formula; system; method; remark; result
zinc blende silicon carbide; tantalum on the carbon site, q = +1, with off-site relaxation of the tantalum atom; PBEsol; from a small supercell, whose images affect the defect strongly; "minimum principal value of the onsite force-constant tensor Φii of the tantalum atom 13.7 eV/Å²; intermediate principal value of the onsite force-constant tensor Φii of the tantalum atom 35.0 eV/Å²; maximum principal value of the onsite force-constant tensor Φii of the tantalum atom 35.0 eV/Å²"
extra Cl atom at an interstitial site in an amorphous HfO2 stack between TiN(001) electrodes, O-enriched by 5.2 per nm²; separation of 2.3 Å from the electrode's top atomic plane facing interface 1, areal concentration 8.6×10¹³ cm⁻²; PBEsol; "one site in one model; the defect moves or rebonds away from this site; includes a wider rearrangement of the stack; not checked against measurements"; formation energy with EF at the electrode Fermi level, relative to Cl2 molecules 0.32 eV
clean (100) surface of TiN; "surface Ti atom (bonded to 5 N, and to N of the adsorbate; 0.1 Å below the adsorbate-free surface's top heavy atom) beside intact adsorbed BuNH2, θ = 0.86 nm⁻²"; r2SCAN ΔSCF on r2SCAN+rVV10 geometries; its lab check passed, but had no case like this; "titanium 2p3/2 core-electron binding energy shift (ΔCEBE) from the same level in the substrate 0.16 eV; initial-state Ti 2p3/2 chemical shift referenced to the substrate signal 0.24 eV; final-state (screening) contribution to the Ti 2p3/2 binding energy shift from the substrate line -0.08 eV"
Mo substituting for Si at the coincidence interface of tetragonal MoSi2(110) with TiN(001); Γ = 1/1.06 nm⁻² (antisite atoms), 6:12 surface-cell registry, azimuthal rotation 1.7°, TiN strained 2.7% and -3.8%; r2SCAN; "not checked against measurements; an idealized interface, with no sites tried inside the TiN"; lowest segregation energy, referenced to a substitutional site in bulk MoSi2 (negative values favour segregation) -4.14 eV